the transition state of hydrogen in-diffusion at the (10-11) surface of ruthenium (most weakly held atom of an adsorbed H layer, 15.1 atoms per nm² (10 per cell), remainder left on the surface, between the shallow (≤ 2.15 Å) and deeper (2.15–4.3 Å) minima, both lowest-energy sites) was studied in rev-vdW-DF2, where its H vib. freq. (fixed host, lower of 2 modes ⊥ to path) equals 1625 1/cm and its H local vibrational mode (LVM) frequency, higher of two normal to the migration path, host frozen equals 1830 1/cm.

Within rev-vdW-DF2, H occupying an interstitial site under the Si-terminated (10-11) surface of hex-MoSi2 (least strongly bound atom of the H adlayer (9.8 nm⁻², 7 per cell), lowest-energy site at a depth of up to 2.15 Å, other adatoms remaining on the surface) is found to have a frequency ν of the softest of the three localized H modes with the host held fixed of 617 1/cm, a ν_mid(H) (middle of 3 modes, fixed host) of 1102 1/cm and a largest of the three hydrogen vibration frequencies in the rigid-lattice approximation of 1347 1/cm.

Within rev-vdW-DF2, the saddle point for H migration into the Al-terminated (110) surface of Al3Ti (most weakly held atom of an adsorbed H layer, 10.0 atoms per nm² (7 per cell), remainder left on the surface, between the shallow (≤ 2.15 Å) and deeper (2.15–5 Å) minima, both lowest-energy sites) is found to have a H vib. freq. (fixed host, lower of 2 modes ⊥ to path) of 747 1/cm and a H local vibrational mode (LVM) frequency, higher of two normal to the migration path, host frozen of 1725 1/cm.

Within rev-vdW-DF2, interstitial H beneath the Al-terminated (110) surface of γ-TiAl (indices of the four-atom cell, the most weakly bound atom of an adsorbed layer of 10.2 H atoms/nm² (7 per cell), with the others left on the surface, most stable site 2.15 to 5 Å deep) is found to have a frequency ν of the softest of the three localized H modes with the host held fixed of 272 1/cm, a ν_mid(H) (middle of 3 modes, fixed host) of 1110 1/cm and a largest of the three hydrogen vibration frequencies in the rigid-lattice approximation of 1123 1/cm.